With r2SCAN, we obtain for an In atom (with a share of the trapped electrons; neighbours O at 2.12, 2.16, 2.19, 2.34 and 2.38 Å; nearest metal In at 2.77 Å; 2.69 Å from the defect) at interstitial H (charge -1; as a hydroxyl; nearest metals Ga at 2.5 Å, In at 2.5 Å, In at 2.7 Å, In at 2.7 Å and In at 2.8 Å) in non-crystalline In-Ga oxide of metal composition In:Ga = 1:1 (remark: a learned potential made the glass; it may ionize in a larger cell; metals trap two of the electrons, and in HSE06 such forms are almost never as stable as charge +1; includes a lasting rearrangement of the glass) a gain ΔNs in sphere-integrated s-state occupation, referenced to the same atom in the defect-free system of 0.12.
With r2SCAN, we obtain for a Ga atom (with a share of the trapped electrons; neighbours O at 1.86, 1.88 and 2.12 Å; nearest metal Ga at 2.37 Å; 1.75 Å from the defect) at an O vacancy with one H 3.0 Å away (charge -1; as H on metal; the missing O was bonded to 3 Ga; the metals nearest to the vacant site are Ga at 1.0 Å, Ga at 1.8 Å, Ga at 2.5 Å, Ga at 3.0 Å and Ga at 3.2 Å) in amorphous Ga2O3 (a-Ga2O3) (remark: a learned potential made the glass; metals trap two of the electrons; includes a lasting rearrangement of the glass) a gain ΔNs in sphere-integrated s-state occupation, referenced to the same atom in the defect-free system of 0.10.
With r2SCAN, we obtain for an In atom (with a share of the trapped electrons; neighbours O at 2.07, 2.16, 2.24 and 2.38 Å; nearest metal In at 2.90 Å; 3.94 Å from the defect) at interstitial H (charge -1; as a hydroxyl; nearest metals Zn at 2.3 Å, Zn at 2.4 Å, Zn at 2.5 Å, In at 2.9 Å and Zn at 2.9 Å) in amorphous In-Ga-Zn oxide (In:Ga:Zn = 5:1:6) (remark: a learned potential made the glass; it may ionize in a larger cell; metals trap two of the electrons, and in HSE06 such forms are almost never as stable as charge +1; includes a lasting rearrangement of the glass) a gain ΔNs in sphere-integrated s-state occupation, referenced to the same atom in the defect-free system of 0.15.
Calculations on a Ga atom (with a share of the trapped electrons; neighbours O at 1.83, 1.88 and 1.95 Å; nearest metal In at 2.63 Å; 2.48 Å from the defect) at an O vacancy (charge 0; the missing O was bonded to 1 In, 1 Ga and 1 Zn; nearest metals Zn at 2.1 Å, In at 2.3 Å, Ga at 2.5 Å, Ga at 2.6 Å and Zn at 3.2 Å) in amorphous In-Ga-Zn oxide (In:Ga:Zn = 3:2:1) with r2SCAN (remark: a learned potential made the glass) yield a gain ΔNs in sphere-integrated s-state occupation, referenced to the same atom in the defect-free system of 0.07.
With r2SCAN, we obtain for a Ga atom (with a share of the trapped electrons; neighbours O at 1.87, 1.88 and 1.91 Å; nearest metal Ga at 2.70 Å; 1.58 Å from the defect) at an O vacancy (charge 0; the missing O was bonded to 1 In and 2 Ga; nearest metals Ga at 1.5 Å, Ga at 1.6 Å, In at 2.3 Å, Zn at 2.9 Å and Zn at 2.9 Å) in amorphous multicomponent oxide with In, Ga and Zn cations in a mole ratio of 1:2:1 (remark: a learned potential made the glass) a gain ΔNs in sphere-integrated s-state occupation, referenced to the same atom in the defect-free system of 0.06.
Calculations on an In atom (with a share of the trapped electrons; neighbours O at 2.12, 2.21, 2.26, 2.31 and 2.48 Å; nearest metal Ga at 2.77 Å; 2.0 Å from the defect) at an O vacancy (charge 0; the missing O was bonded to 2 In and 1 Ga; nearest metals Ga at 1.6 Å, In at 2.0 Å, In at 2.6 Å, In at 3.1 Å and In at 3.4 Å) in amorphous In-Ga oxide (In:Ga = 2:1) with r2SCAN (remark: a learned potential made the glass) yield a gain ΔNs in sphere-integrated s-state occupation, referenced to the same atom in the defect-free system of 0.09.
With r2SCAN, we obtain for a Ga atom (with a share of the trapped electrons; neighbours O at 1.92, 1.93 and 2.00 Å; H at 1.96 Å; nearest metal Ga at 2.49 Å; 1.47 Å from the defect) at an O vacancy holding one H (charge -1; as H on metal; the missing O was bonded to 2 Ga and 1 Zn; nearest metals Ga at 1.5 Å, Ga at 1.5 Å, Zn at 2.0 Å, Zn at 3.8 Å and In at 3.8 Å) in amorphous InGaZnO4 (remark: a learned potential made the glass; metals trap two of the electrons, and in HSE06 such forms are almost never as stable as charge +1) a gain ΔNs in sphere-integrated s-state occupation, referenced to the same atom in the defect-free system of 0.05.
With r2SCAN, we obtain for a Ga atom (with a share of the trapped electrons; neighbours O at 1.88, 2.01, 2.02 and 2.04 Å; nearest metal Ga at 2.64 Å; 1.94 Å from the defect) at an O vacancy with one H 2.1 Å away (charge -1; as H on metal; the missing O was bonded to 2 Ga and 1 Zn; the metals nearest to the vacant site are Ga at 1.6 Å, Zn at 1.9 Å, Ga at 1.9 Å, Ga at 2.7 Å and Zn at 3.4 Å) in amorphous multicomponent oxide with In, Ga and Zn cations in a mole ratio of 2:1:1 (remark: a learned potential made the glass; it may ionize in a larger cell; metals trap two of the electrons, and in HSE06 such forms are almost never as stable as charge +1) a gain ΔNs in sphere-integrated s-state occupation, referenced to the same atom in the defect-free system of 0.06.
With r2SCAN, we obtain for an In atom (with a share of the trapped electrons; neighbours O at 2.16, 2.18 and 2.19 Å; nearest metal In at 3.20 Å; 1.82 Å from the defect) at an O vacancy (charge 0; the missing O was bonded to 4 In; nearest metals In at 1.8 Å, In at 2.0 Å, In at 2.4 Å, In at 2.7 Å and In at 3.9 Å) in amorphous multicomponent oxide with In, Ga and Zn cations in a mole ratio of 10:1:1 (remark: a learned potential made the glass) a gain ΔNs in sphere-integrated s-state occupation, referenced to the same atom in the defect-free system of 0.17.
Calculations on an In atom (with a share of the trapped electrons; neighbours O at 2.31, 2.39, 2.41 and 2.45 Å; nearest metal Ga at 3.32 Å; 2.78 Å from the defect) at interstitial H (charge -1; as a hydroxyl; nearest metals Zn at 2.4 Å, Ga at 2.6 Å, In at 2.7 Å, In at 2.8 Å and Ga at 3.0 Å) in amorphous multicomponent oxide with In, Ga and Zn cations in a mole ratio of 2:3:1 with r2SCAN (remark: a learned potential made the glass; it may ionize in a larger cell; metals trap two of the electrons, and in HSE06 such forms are almost never as stable as charge +1) yield a gain ΔNs in sphere-integrated s-state occupation, referenced to the same atom in the defect-free system of 0.33.
With r2SCAN, we obtain for a Ga atom (with a share of the trapped electrons; neighbours O at 1.95, 1.97 and 2.03 Å; nearest metal Zn at 2.41 Å; 1.56 Å from the defect) at an O vacancy (charge 0; the missing O was bonded to 2 Ga and 1 Zn; nearest metals Zn at 1.3 Å, Ga at 1.6 Å, Ga at 2.8 Å, Ga at 3.2 Å and Ga at 3.5 Å) in non-crystalline Ga-Zn oxide of metal composition Ga:Zn = 2:1 (remark: a learned potential made the glass; includes a lasting rearrangement of the glass) a gain ΔNs in sphere-integrated s-state occupation, referenced to the same atom in the defect-free system of 0.17.